Calculated properties

* gas-phase dissociative ionization e⁻ + In(C5Me5)Me2 → In(C5Me5)Me + CH3⁺ + 2 e⁻: ωB97M-V//ωB97X-D3(BJ) (remark: not checked against measurements) reaction threshold energy from thermochemistry at 0 K 12.22 eV
* fragmentation of an isolated Mo(CO)4(OH2) molecule into Mo(CO)3(OH2)⁻ and CO upon electron attachment: ωB97M-V//ωB97X-D3(BJ) (remark: not checked against measurements) reaction threshold energy from thermochemistry at 0 K 0.68 eV
* Cl⁻ production by DEA to gas-phase RhFCl with RhF as the neutral fragment: CCSD(T)//ωB97X-D3(BJ) (remark: not checked against measurements) reaction threshold energy from thermochemistry at 0 K 0.04 eV
* O⁻ production by DEA to gas-phase MoO(NH2)2 with Mo(NH2)2 as the neutral fragment: PBE0-D3(BJ)//ωB97X-D3(BJ) (remark: not checked against measurements; a ground state's spin is unsure) reaction threshold energy from thermochemistry at 0 K 4.85 eV
* I⁻ production by DEA to gas-phase HfCl2I with HfCl2 as the neutral fragment: ωB97M-V//ωB97X-D3(BJ) (remark: not checked against measurements) reaction threshold energy from thermochemistry at 0 K 0.50 eV
* gas-phase electron–SnFBr2 collision process yielding the SnBr2⁺ fragment ion, a neutral F atom and 2 free electrons: B2GP-PLYP-D3(BJ)//ωB97X-D3(BJ) (remark: not checked against measurements) reaction threshold energy from thermochemistry at 0 K 12.37 eV
* gas-phase dissociative ionization e⁻ + SnCl(OEt) → SnCl⁺ + OEt + 2 e⁻: CCSD(T)//ωB97X-D3(BJ) (remark: not checked against measurements; a structure keeps a stray imaginary mode) reaction threshold energy from thermochemistry at 0 K 10.71 eV
* reaction PO2I(g) + e⁻ → POI⁻(g) + O(g): ωB97M-V//ωB97X-D3(BJ) (remark: not checked against measurements) reaction threshold energy from thermochemistry at 0 K 3.24 eV
* gas-phase ion-pair formation e⁻ + BCl2(acac) → BCl2⁺ + acac⁻ + e⁻, acac: acetylacetonato: ωB97M-V//ωB97X-D3(BJ) (remark: not checked against measurements) reaction threshold energy from thermochemistry at 0 K 10.32 eV
* gas-phase dissociative ionization e⁻ + HfCpF2 → HfCpF⁺ + F + 2 e⁻: CCSD(T)//ωB97X-D3(BJ) (remark: not checked against measurements) reaction threshold energy from thermochemistry at 0 K 13.30 eV
* the gas-phase dissociative ionization e⁻ + HfH4 → HfH3⁺ + H + 2 e⁻: r²SCAN-D4//ωB97X-D3(BJ) (remark: not checked against measurements) reaction threshold energy from thermochemistry at 0 K 10.71 eV
* dissociative ionization of gaseous WOF into WF + O⁺ + 2 e⁻ by electron impact: B2GP-PLYP-D3(BJ)//ωB97X-D3(BJ) (remark: not checked against measurements) reaction threshold energy from thermochemistry at 0 K 21.61 eV
* gas-phase dissociative ionization e⁻ + Si(SiMe3)Cl2 → Si(SiMe3)Cl⁺ + Cl + 2 e⁻: CCSD(T)//ωB97X-D3(BJ) (remark: not checked against measurements) reaction threshold energy from thermochemistry at 0 K 11.11 eV
* gas-phase ion-pair formation e⁻ + AlHMeCl → AlMeCl⁺ + H⁻ + e⁻: PBE0-D3(BJ)//ωB97X-D3(BJ) (remark: not checked against measurements) reaction threshold energy from thermochemistry at 0 K 9.80 eV
* gas-phase dissociative ionization e⁻ + ZnEt2(thf) → ZnEt2 + THF⁺ + 2 e⁻, thf: tetrahydrofuran: PBE0-D3(BJ)//ωB97X-D3(BJ) (remark: not checked against measurements) reaction threshold energy from thermochemistry at 0 K 9.35 eV
* Br⁻ production by DEA to gas-phase RuBr2(CO)3 with RuBr(CO)3 as the neutral fragment: B2GP-PLYP-D3(BJ)//ωB97X-D3(BJ) (remark: not checked against measurements) reaction threshold energy from thermochemistry at 0 K -0.62 eV